Calculated properties

r2SCAN run on grain-boundary diffusion of interstitial F along the Σ5 (310)[001] STGB of CsCl-type NiAl (remark: not checked against measurements) finished: segregation energy referenced to the identical defect in bulk NiAl (negative values favor segregation) = -2.26 eV
r2SCAN run on amorphous In-Ga-Zn oxide (In:Ga:Zn = 3:2:1), O atom (bonded to 3 In and 1 Ga; 3.97 Å from the defect) at interstitial H (charge -1; as a hydroxyl; nearest metals Ga at 2.3 Å, Zn at 2.6 Å, In at 2.7 Å, Ga at 2.7 Å and Ga at 3.0 Å) (remark: such values missed their lab check; a learned potential made the glass; it may ionize in a larger cell; metals trap two of the electrons, and in HSE06 such forms are almost never as stable as charge +1) finished: nuclear quadrupole coupling constant C_Q of ¹⁷O = 2.86 MHz, asymmetry parameter η of the electric field gradient tensor = 0.68
binary-encounter-Bethe (BEB) theory on G0W0 levels//ωB97X-D3(BJ) run on gaseous AlEtCl2, name: dichloro(ethyl)aluminium (remark: not checked against measurements) finished: total EI cross section (12 eV) = 0.154 Å², total EI cross section (15 eV) = 1.94 Å², total EI cross section (20 eV) = 5.83 Å², total EI cross section (30 eV) = 11.0 Å², total EI cross section (50 eV) = 14.9 Å², total EI cross section (70 eV) = 15.5 Å²
ωB97M-V/SMD//B3LYP-D4 with no outer waters and a literature proton hydration energy run on acid dissociation [Ca(HSO4)(H2O)7]⁺ ⇌ [Ca(SO4)(H2O)7] + H⁺ in water, ligand, in any protonation state: sulfate (remark: this method missed its lab check; the method's mean absolute error on like measurements is 4.1 log units) finished: pKa (25 °C) = 0.3, standard free energy of reaction (ΔG°_r, 25 °C) = 1.6 kJ mol⁻¹